{"compound": "cesium lithium silver telluride Cs3LiAg2Te3", "space_group": "Pmmn", "method": "r2SCAN+rVV10", "ε_s": 9}